DFT results

ferroelectric LiNbO3 (space group R3c), Cr on Li's site
functional: DFT (r2SCAN)
no. of unpaired electrons for defect charge +5: 0.0
no. of unpaired electrons for defect charge +4: 1
no. of unpaired electrons for defect charge +3: 2
no. of unpaired electrons for defect charge +2: 3
no. of unpaired electrons for defect charge +1: 2
Cr site-projected magnetic moment inside the PAW augmentation sphere, defect charge +4: 1.09 Bohr magnetons

gas-phase reaction MoCl5 → MoCl4 + Cl
functional: CCSD(T)//PBE0-D3(BJ)
reaction enthalpy ΔrH at T = 298 K: 174.6 kJ mol⁻¹

NH2 on clean C54-TiSi2(001), molecular adsorption, coverage 0.64 nm⁻²
functional: r²SCAN+rVV10
remark: not checked against measurements; the thin slab distorts; the surface is metastable, as it has a lower form
adsorption energy (negative if bound): -3.66 eV

WF6 adsorbed on bare Cu2O(111), coverage 0.81 per nm², intact
functional: r²SCAN+rVV10
shortest bond from adsorbate W to surface O: 1.92 angstrom
shortest bond from adsorbate F to surface Cu: 1.88 angstrom
largest Δd(W-F) on adsorption: 0.268 angstrom

the third transition state in the aqueous cleavage of the Sn-O bond of Sn(OH)3-OSn(OH)3 (a cluster model of SnO2) by HO2⁻ (keeping its O-O bond), 3 further explicit waters, etchant at 1 mol/L, a path on which the metal first binds the new group; at this point: Sn-O breaks
functional: B3LYP-D4/C-PCM
Sn-O bond distance (bond to the leaving group): 3.368 angstrom
magnitude of the imaginary wavenumber: 46 cm-1

4H-SiC, F_{C}, 4H phase, q = -1, C lattice site with 4 C–Si distances of 1.88–1.90 Å
functional: DFT (r2SCAN)
Bader charge of one Si atom 1.6 Å from the defect center: 2.85 e
⟨q_Bader⟩ over 2 Si atoms at 2.4 Å from the defect centre: 2.05 e
Bader charge of one Si atom 2.5 Å from the defect center: 1.93 e
⟨q_Bader⟩ over 3 C atoms at 2.6 Å from the defect centre: -2.77 e
Bader charge of one C atom 2.9 Å from the defect center: -2.74 e
⟨q_Bader⟩ over 2 Si atoms at 3.0 Å from the defect centre: 2.73 e

α-quartz SiO2 (space group P3221), C_{O}–Cu_{i}, charge 0, spin 1/2, about C1 symmetry, nucleus: Si with 3 O at 1.63 to 1.65 Å and 1 C at 1.76 Å, 1.76 Å from the atom with the most spin, mean of 2 alike
functional: r²SCAN on HSE06 geometries
remark: the isotropic part lacks core polarization
²⁹Si Fermi contact term: 38.4 MHz
²⁹Si dipolar hyperfine coupling T (A∥ = a_iso + 2T): -2.75 MHz

monoclinic InGaZnO4 (indium gallium zinc oxide) (space group P2/m), N_{O}, Ga and Zn ordered in rows, charge 0, Cs symmetry, atom: the defect's N, with 2 Ga and 1 Zn as neighbours
functional: RPBE at r²SCAN's lattice
highest single-atom vibrational wavenumber with all other atoms frozen: 637 cm-1

cubic intermetallic IrAl (space group Pm-3m)
functional: DFT (r2SCAN)
remark: not checked against measurements
bulk Sharvin conductance per unit area in the [1-10] direction at 300 K: 0.306 ×10¹⁵ S/m²

LaPdTl (space group P-62m), r2SCAN structure
functional: r²SCAN + spin-orbit coupling + Boltzmann transport with a constant mean free path
remark: the same calculation in r2SCAN missed its lab check; so anisotropic that a polycrystal's value can lie far from the mean
ordinary low-field Hall coefficient RH for B ∥ a at 295 K (negative for electrons): 0.889 ×10⁻¹⁰ m³/C
ordinary Hall coefficient R0 in the low-field limit (T = 295 K, H ∥ c, negative for electrons): 14.6 ×10⁻¹⁰ m³/C
direction-averaged ordinary low-field Hall coefficient RH at 295 K (negative for electrons): 5.47 ×10⁻¹⁰ m³/C

two-atom system of uncharged Zn and Au in free space, head-on approach along the lowest potential curve found, at the stated c.m. energy
functional: scalar-relativistic Hartree-Fock
remark: not checked against measurements
distance of closest approach r0 at E = 1000 eV: 0.667 angstrom
distance of closest approach r0 at E = 3000 eV: 0.4926 angstrom

intrinsic stacking fault on (1 1 1) with displacement vector 1/6[1 1 -2] in fcc Cu
functional: DFT (r2SCAN)
remark: not checked against measurements
stacking fault energy: 0.051 J/m²

monoclinic (P21/c) HfO2 with Nb on 3.12% of the cation sites and N on 1.56% of the anion sites, stress-free, one quasi-random Hf31NbO63N cell
functional: DFT-PBEsol
direction-averaged clamped-strain static permittivity: 18.8
lowest principal static dielectric constant at constant strain: 15.1
intermediate principal static dielectric constant (strain-clamped): 19.6
ε_max^S (static, largest principal value): 21.5

amorphous Si3N4 with 4.3 NH2 and 4.3 NH per 100 Å² of surface, reaction Mo(CO)6 → Mo(CO)5* + CO at a full inhibitor layer of butanal (bound by butanal → C4H8O*; 0.9 per nm²), in-plane cell area 1.16 nm², pressure of the gas 10 Pa
functional: transition-state theory on ωB97M-V//r²SCAN+rVV10
remark: not checked against measurements; its edge-sharing tetrahedra may be unusually reactive; one patch of a glass that a learned potential made; the slab has a lower form; with estimated vibrations
Arrhenius activation energy for reaction from the adsorbed state (250 °C): 1.19 eV
log10 k_fwd (k_fwd in s⁻¹, adsorbed reactant) at 250 °C: 0.7
log10(k_rev/s⁻¹) at 250 °C: 5.5
log10 of the reaction probability per surface collision at 250 °C: -10.4

adsorbed MoO(CH3)Cl on Mo(110)
functional: RPBE//rev-vdW-DF2
remark: the same calculation in rev-vdW-DF2 missed its lab check; some starts fell apart, so it may be short-lived
reaction energy of formation from solid molybdenum and the gases CH4, HCl, H2O and H2: -0.76 eV

Mg and Hf co-doped wurtzite Al0.67Sc0.33N (8.33% and 8.33% of cation sites, respectively), stress-free, single Al24Sc16Hf4Mg4N48 special quasirandom structure, collective polarization reversal through the hexagonal-BN-like intermediate
functional: HSE06 on r²SCAN+rVV10 geometries
calculated E_gap (at the transition state): 2.57 eV

amorphous hydrogenated silicon carbonitride (a-SiCN:H) containing 21 at.% hydrogen (Si46N32C26H28 model), one Ar atom, one cell's bottleneck, 9 Si/4 C/5 N ring, center 1.34 Å from nearest pristine-glass atom, min. contact 2.05 Å (Ar–H)
functional: r²SCAN on r²SCAN+rVV10 geometries
remark: not checked against measurements; the glass is a bond-switching model
energy barrier for permeation from the gas phase to the highest saddle point on the most favourable path through the glass: 2.91 eV
diffusion barrier (highest point on the lowest-barrier path through the glass, relative to the lowest-energy site): 2.54 eV

HfO2 in the monoclinic P21/c phase, σij = 0 for all components
functional: DFT-PBEsol
remark: not checked against measurements
energy referenced to the polar Pca21 structure: -60.8 meV per formula unit

Ba-doped monoclinic HfO2 (P21/c) with Ba on 3.12% of cation sites and charge-compensating vacancies on 1.56% of O sites, film constrained in plane to the (111) net of the polar phase, biaxially strained by -1%, own lowest-energy orientation, alloy modeled by one Hf31BaO63 SQS
functional: DFT (LDA)
remark: not checked against measurements
smallest of the three pseudocubic lattice parameters: 5.028 angstrom
intermediate-length cell edge in the pseudocubic setting: 5.104 angstrom
longest pseudocubic lattice constant: 5.318 angstrom

clean (110) surface of tungsten, reaction Hf(NMe2)4 → C8H23HfN4* + H* (by C-H scission; Hf(NMe2)4 = tetrakis(dimethylamido)hafnium) at a full inhibitor layer of N,N-dimethylaniline (bound by PhNMe2 → C8H10N* + ½ H2; 2.0 per nm²), less one molecule per cell,, in-plane cell area 1.48 nm², pressure of the gas 10 Pa
functional: transition-state theory on optB88-vdW//r²SCAN+rVV10
remark: not checked against measurements; with estimated vibrations
Arrhenius activation energy for reaction from the adsorbed state (250 °C): 0.56 eV
log10 k_fwd (k_fwd in s⁻¹, adsorbed reactant) at 250 °C: 7.7
log10(k_rev/s⁻¹) at 250 °C: 1.6
log10 of the reaction probability per surface collision at 250 °C: -6.4

otherwise H-covered Si(110), band of the bend of SiH bonded to three Si (2 modes per cell) at the reacting site after the step GeH4(g) → GeH3* + H* (at two bonded surface atoms (bare Si and bare Si)), 1.3 nm² cell
functional: DFT-PBEsol
remark: the product may have lower forms
mean harmonic wavenumber weighted by IR intensity: 594 cm-1

gas-phase protonolysis TS for PtCl2(CO)2 + HCOOH → Pt(HCOO)Cl(CO)2 + HCl, on the S = 0 spin surface
functional: ωB97X-D3(BJ)
magnitude of the imaginary wavenumber: 62 cm-1
Hirshfeld charge of the first reactant fragment: -0.05 e

monoclinic P21/c phase of HfO2 with 12.5% of its cations replaced by Si plane by plane in adjacent cation planes normal to a of the polar phase, unstrained Hf28Si4O64 supercell
functional: DFT (r2SCAN)
remark: not checked against measurements
smallest of the three pseudocubic lattice parameters: 5.073 angstrom
intermediate-length cell edge in the pseudocubic setting: 5.122 angstrom
longest pseudocubic lattice constant: 5.298 angstrom

loss of one H atom from adsorbed CH3CCH to the Co(0001) surface, leaving CH3CC* and H*
functional: optB88-vdW//rev-vdW-DF2
remark: the same calculation in rev-vdW-DF2 missed its lab check
forward barrier Ea,fwd, referenced to the adsorbed reactant: 0.94 eV
energy of the activated complex relative to the reactant in the gas phase: -1.72 eV

Ti solute at the Σ7(0001) twist GB in hcp Ru, Ru-site substitution, solute areal density 2.26 nm⁻²
functional: r²SCAN + Landauer transport
remark: this method missed its lab check on pure metals' clean boundaries; the solute changed the boundary's structure; may not be converged
ΔγGB (specific resistance change from the clean GB): 0.051 fΩ m²
resistance–area product (RA): 0.679 fΩ m²
mean electron reflection probability: 53.4 %
Landauer conductance divided by cross-sectional area: 0.7865 ×10¹⁵ S/m²

α-Al2O3 (space group R-3c), Hf_{Al}, uncharged, spin moment 1 μB per defect, 1e20 defects per cm³, 300 K, single-mode relaxation time approximation
functional: PBEsol (partly with r²SCAN force constants) + T-matrix and Boltzmann transport
remark: the same calculation in r2SCAN missed its lab check; leaves out scattering by the defect's spin or reorientation; may not be converged in the phonon mesh; the force constants are rough; sensitive to a small gap between the defect's levels
upper cutoff frequency for 50% of the cumulative phonon thermal conductivity: 5.5 THz
phonon mean free path ℓ at which the normalised accumulated κ is 50%: 26 nm

SiMe3(NMe2) adsorbed on Si0.5Ge0.5(100)-(2×1), with one H on each dimer atom, molecular adsorption, coverage 0.82 nm⁻²
functional: RPBE-D3//r²SCAN+rVV10
remark: not checked against measurements; one random arrangement of the alloy
adsorption energy (negative if bound): -0.46 eV

unpassivated Si(100) with a p(2×2) asymmetric-dimer structure compared to a-Al2O3 with 7.2 OH sites per square nanometer, initial uptake of BCl3 with no inhibitor, partial pressure of the precursor: 10 Pa
functional: transition-state theory on optB88-vdW//r²SCAN+rVV10 (no better than guessing on published processes)
remark: r2SCAN+rVV10 missed its lab check on sticking probabilities; first steps on ideal surfaces, not a film's selectivity; one patch of a glass that a learned potential made; the limits are for a further step that takes 1 s or no time; the slab has a lower form; this approach missed its lab check on selectivity; uptake on bare Si may be too high
lower bound on log10 of the uptake rate on bare silicon relative to Al2O3 at 500 °C: -1.7
lower bound on log10 of the uptake rate on bare silicon relative to Al2O3 at 600 °C: -3.3
log₁₀ of the bare Si to Al2O3 uptake-rate ratio at 500 °C (upper limit): 0.0
log₁₀ of the bare Si to Al2O3 uptake-rate ratio at 600 °C (upper limit): 0.0

Rh monovacancy on the Si termination of MnP-type RhSi(011), non-reconstructed surface, lowest-γ termination
functional: DFT-PBEsol
remark: the same calculation in r2SCAN missed its lab check on pure metals' adatoms; a lower path may exist
migration energy barrier in the [100] direction: 2.06 eV
activation energy for diffusion along [100] (formation + migration), stoichiometric crystal at 300 °C: 3.53 eV
migration barrier across [100]: 2.16 eV
ΔEf + ΔEm for diffusive transport perpendicular to [100], stoichiometric crystal at 300 °C: 3.63 eV

sinoite (Si2ON2), Bi_{Si}, at the chemical-potential limit giving the lowest formation energy, Δμ(Bi) = 0 eV, Δμ(Si) = -1.69 eV (elemental references)
functional: r²SCAN with HSE06 band edges
remark: not converged with the cell's size; not checked against measurements
formation energy in the +1 charge state with the Fermi level at the valence band maximum: 4.75 eV
formation energy in the -1 charge state with the Fermi level at the valence band maximum: 9.06 eV
formation energy in the -2 charge state with the Fermi level at the valence band maximum: 15.07 eV
energy of defect formation with the Fermi level at the gap centre: 5.75 eV

amorphous mixed oxide of indium, gallium and zinc in the atomic proportions 1:3:2, O atom (of a hydroxyl; neighbours Zn at 2.07 Å (which has 4 O), In at 2.12 Å (5 O); H at 0.974 Å; 0.97 Å from the defect) at interstitial H (charge +1; as a hydroxyl; nearest metals Zn at 2.4 Å, Zn at 2.5 Å, In at 2.6 Å, Ga at 2.6 Å and In at 2.7 Å)
functional: HSE06 on r²SCAN geometries
remark: such values missed their lab check; a learned potential made the glass
¹⁷O C_Q: -5.54 MHz
quadrupolar asymmetry parameter ηQ: 0.35

hexagonal Pd2Si (palladium silicide) (space group P-62m), stoichiometric composition
functional: RPBE + transition-state theory with r²SCAN vibrations
remark: the same calculation in r2SCAN missed its lab check on diffusion in compounds; a lower path may exist; may depend on the cell's size; the crystal distorts easily, so it may depend on the cell
Ea(Df.u., ⊥ c, 300 °C) for net transport of whole formula units, non-tracer: 2.76 eV